When the removal of one surface atom as SiF2(g) on Br-terminated Si(100)-(2×1), one Br per dimer atom, after substituting F for 6.8 Br per nm² (periodic surface cell, 1.18 nm² in area) is calculated with rev-vdW-DF2//r2SCAN+rVV10 (remark: not checked against measurements; an upper bound), the lowest removal energy found among the sites, with any ligands supplied by the surface is 4.12 eV. We ran rev-vdW-DF2//r2SCAN+rVV10 on the removal of one surface atom as Ir(g) on iridium (100) surface, bare before adsorption, with 6.8 × 10¹⁴ Br atoms/cm² adsorbed (periodic surface cell, 1.18 nm² in area) (remark: not checked against measurements; an upper bound) and found that its lowest removal energy found among the sites, with any ligands supplied by the surface is 8.09 eV. When the removal of one surface atom as NbI3(g) on niobium (110) surface, bare before adsorption, with 6.5 × 10¹⁴ I atoms/cm² adsorbed (periodic surface cell, 0.92 nm² in area) is calculated with r2SCAN+rVV10 (remark: not checked against measurements; an upper bound), the lowest removal energy found among the sites, with any ligands supplied by the surface is 8.49 eV. We ran RPBE//r2SCAN+rVV10 on the removal of one surface atom as AuCl3(g) on gold (111) surface, bare before adsorption, with 4.6 × 10¹⁴ Cl atoms/cm² adsorbed (periodic surface cell, 0.87 nm² in area) (remark: not checked against measurements; an upper bound) and found that its lowest removal energy found among the sites, with any ligands supplied by the surface is 1.76 eV. We ran RPBE//r2SCAN+rVV10 on the removal of one surface atom as SiF4(g) on F-covered buckled-dimer Si₀.₅Ge₀.₅(100)-p(2×2) (13.1 F per nm², starting from the bare surface) (periodic surface cell, 1.23 nm² in area) (remark: not checked against measurements; a rebuilt layer, which a real surface needn't reach; an upper bound; one random arrangement of the alloy) and found that its lowest removal energy found among the sites, with any ligands supplied by the surface is 1.17 eV. We ran RPBE//r2SCAN+rVV10 on the removal of one surface atom as AgO(g) on silver (100) surface, bare before adsorption, with 24.1 × 10¹⁴ O atoms/cm² adsorbed (periodic surface cell, 1.33 nm² in area) (remark: not checked against measurements; a rebuilt layer, which a real surface needn't reach; an upper bound; the slab may be too thin) and found that its lowest removal energy found among the sites, with any ligands supplied by the surface is 3.57 eV. When the removal of one surface atom as CBr2(g) on diamond(100)-(2×1), with one H on each dimer atom, after replacing 11.9 H per nm² by Br (periodic surface cell, 1.01 nm² in area) is calculated with HSE06//r2SCAN+rVV10 (remark: not checked against measurements; a rebuilt layer, which a real surface needn't reach; an upper bound), the lowest removal energy found among the sites, with any ligands supplied by the surface is 5.53 eV. When the removal of one surface atom as SiCl4(g) on 4H-SiC(11-20) dosed from the pristine state to 7.5 adsorbed HCl per nm² (periodic surface cell, 1.07 nm² in area) is calculated with RPBE//r2SCAN+rVV10 (remark: not checked against measurements; an upper bound), the lowest removal energy found among the sites, with any ligands supplied by the surface is 6.65 eV. We ran RPBE//r2SCAN+rVV10 on the removal of one surface atom as TiI2(g) on restructured C54 TiSi₂(001) with 7.7 I nm⁻² adsorbed on the initially bare surface (periodic surface cell, 1.57 nm² in area) (remark: not checked against measurements; a rebuilt layer, which a real surface needn't reach; an upper bound) and found that its lowest removal energy found among the sites, with any ligands supplied by the surface is 1.41 eV. When the removal of one surface atom as RuF5(g) on ruthenium (10-10) surface, bare before adsorption, with 26.2 × 10¹⁴ F atoms/cm² adsorbed (periodic surface cell, 0.92 nm² in area) is calculated with r2SCAN+rVV10 (remark: not checked against measurements; a rebuilt layer, which a real surface needn't reach; an upper bound; its electronic state is in doubt), the lowest removal energy found among the sites, with any ligands supplied by the surface is 2.93 eV. When the removal of one surface atom as TiF4(g) on bare SrO-terminated tetragonal SrTiO₃(001) after adsorption of 7.4 HF per nm² (periodic surface cell, 1.21 nm² in area) is calculated with r2SCAN+rVV10 (remark: not checked against measurements; a rebuilt layer, which a real surface needn't reach; an upper bound), the lowest removal energy found among the sites, with any ligands supplied by the surface is 5.79 eV. We ran HSE06//r2SCAN+rVV10 on the removal of one surface atom as GeF4(g) on H-terminated Ge(100)-(2×1), one H per dimer atom, after substituting F for 6.3 H per nm² (periodic surface cell, 1.28 nm² in area) (remark: not checked against measurements; an upper bound) and found that its lowest removal energy found among the sites, with any ligands supplied by the surface is 3.36 eV. We ran RPBE//r2SCAN+rVV10 on the removal of one surface atom as InCl(g) on In₀.₅Ga₀.₅As(110) surface carrying 2.7 adsorbed chlorine atoms per nm², with no adsorbates beforehand (periodic surface cell, 1.46 nm² in area) (remark: not checked against measurements; a rebuilt layer, which a real surface needn't reach; an upper bound; the alloy is an ordered stand-in) and found that its lowest removal energy found among the sites, with any ligands supplied by the surface is 1.28 eV. When the removal of one surface atom as Rh(g) on initially bare Rh(100), after adsorbing 0.9 Br per nm² (1.15 nm² cell) is calculated with rev-vdW-DF2//r2SCAN+rVV10 (remark: not checked against measurements; an upper bound), the lowest removal energy found among the sites, with any ligands supplied by the surface is 6.68 eV.